Calculated properties

formula & symmetry & case & measured & method & result \\
\hline
Pt2S3 & R-3m & at 1.5 GPa & - & vdW-DF2 & average DOS within approximately ±0.2 eV of the Fermi level 0.231 states/eV per atom \\
MgTl$_2$P$_2$ & P6$_3$/mmc & - & - & MS1 & average DOS within approximately ±0.2 eV of the Fermi level 0.166 states/eV per atom \\
MnP-type iridium monosilicide & Pnma & uniaxial [010] strain of +1.5% & - & LAK & average DOS within approximately ±0.2 eV of the Fermi level 0.441 states/eV per atom \\
BaIn$_3$ & Pm$\bar{3}$m & - & - & DFT (PBEsol) & average DOS within approximately ±0.2 eV of the Fermi level 0.622 states/eV per atom; Voigt–Reuss–Hill shear modulus 23.26 GPa; modulus of elasticity (Hill average) 57.58 GPa; elastic stiffness constant C$_{11}$ 61.73 GPa; elastic stiffness constant C$_{12}$ 24.05 GPa; elastic stiffness constant C$_{44}$ 26.78 GPa \\
AlB2-type zirconium diboride & - & uniaxial [0001] strain of +2% & - & hybrid DFT (HSE06) & average DOS within approximately ±0.2 eV of the Fermi level 0.080 states/eV per atom; E(ε) − E(0) 5.325 meV per atom; uniaxial stress σ (positive in tension) 8.299 GPa \\
Ti$_2$Pt$_3$ & Cmcm & +2.4% strain along the [001] axis, no transverse cell relaxation & - & DFT (r2SCAN) & average DOS within approximately ±0.2 eV of the Fermi level 0.583 states/eV per atom; E(ε) − E(0) 8.392 meV per atom; uniaxial stress σ (positive in tension) 7.279 GPa \\
Fe$_2$PtAl$_3$ & P4/mmm & - & - & DFT (r2SCAN) & average DOS within approximately ±0.2 eV of the Fermi level 0.677 states/eV per atom; spin polarization around the Fermi energy -33.62 %; highest spin moment of any atom 0.148 μB \\
1T-vanadium diselenide & P$\bar{3}$m1 & at 1.5 gigapascals & - & rVV10 & average DOS within approximately ±0.2 eV of the Fermi level 0.546 states/eV per atom; mean Fermi speed 3.060 10⁵ m/s; spin polarization around the Fermi energy 1.41 %; highest spin moment of any atom 0.761 μB \\
CaLiGe & P6$_3$/mmc & at the lattice parameters of CaZnGe & - & DFT (r2SCAN) & average DOS within approximately ±0.2 eV of the Fermi level 0.829 states/eV per atom \\
Hf$_2$VS$_2$Se$_4$ & P$\bar{3}$m1 & uniaxial [0001] strain of -1.6% & - & rVV10 & average DOS within approximately ±0.2 eV of the Fermi level 0.275 states/eV per atom; spin polarization around the Fermi energy 75.51 %; highest spin moment of any atom 1.278 μB; E(ε) − E(0) 0.806 meV per atom; uniaxial stress σ (positive in tension) -0.691 GPa \\
FeCoNi$_2$ & I4/mmm & - & - & optPBE-vdW & average DOS within approximately ±0.2 eV of the Fermi level 0.649 states/eV per atom; mean Fermi speed 3.461 10⁵ m/s; spin polarization around the Fermi energy -51.79 %; highest spin moment of any atom 2.719 μB \\
post-perovskite ferric oxide & Cmcm & +1.2% biaxial strain parallel to (010) & unstrained Fe2O3 (α, corundum, R-3c): ordered moment = 5 μB (for Fe) & DFT (PBEsol) & average DOS within approximately ±0.2 eV of the Fermi level 0.898 states/eV per atom; spin polarization around the Fermi energy -94.45 %; highest spin moment of any atom 3.721 μB \\